Calculated properties

Within r²SCAN+U+rVV10, B₂CoFNO₆ [R3, No. 146] is found to have a calculated VBM–CBM gap of 2.61 eV.

CoErGe [P6̄2m, No. 189] was studied in r2SCAN (remark: 4f levels left out), where its calculated VBM–CBM gap equals 0.00 eV.

S₆Sc₂SrTi [P6₃/mcm, No. 193] (NSP calculation) was studied in r2SCAN, where its calculated VBM–CBM gap equals 1.15 eV.

Al2SiSe [I-42d] was studied in HSE06, where its calculated VBM–CBM gap equals 1.78 eV.

Within r²SCAN+rVV10, La₂S₄Zn [Pnma, No. 62] is found to have a calculated VBM–CBM gap of 1.67 eV.

Within r²SCAN+rVV10, HfSbPS6 [P-1] is found to have a calculated VBM–CBM gap of 1.71 eV.

α-quartz germanium(IV) oxide [P3₁21, No. 152] (NSP calculation) was studied in r2SCAN, where its calculated VBM–CBM gap equals 4.22 eV. When GeO2 (hexagonal, quartz type, P3121) is measured, the band gap is 6.6 eV.

CuNiSi₂ [Pmc2₁, No. 26] (NSP calculation) was studied in r2SCAN, where its calculated VBM–CBM gap equals 0.00 eV.

GdI₅La₂RuSc [P1, No. 1] was studied in HSE06, where its calculated VBM–CBM gap equals 0.37 eV.

Ba₂CuN₃Zr [Pmma, No. 51] was studied in r²SCAN+rVV10, where its calculated VBM–CBM gap equals 0.76 eV.

InO₄RbSi [R3̄, No. 148] was studied in r²SCANh, where its calculated VBM–CBM gap equals 4.31 eV.

ordered RhAs₀.₈P₀.₂ [P2₁/c, No. 14] was studied in r²SCAN+rVV10, where its calculated VBM–CBM gap equals 0.00 eV.

Within HSE06, BaGaLaO₆Tc [R3, No. 146] is found to have a calculated VBM–CBM gap of 2.88 eV.

Within r2SCAN, pyrochlore gadolinium zirconate is found to have a calculated VBM–CBM gap of 3.55 eV.

NiO₇W₂ [Pnma, No. 62] was studied in r²SCAN+U+rVV10, where its calculated VBM–CBM gap equals 2.43 eV.

BeCdO₂ [P4/nmm, No. 129] was studied in r2SCAN, where its calculated VBM–CBM gap equals 0.53 eV.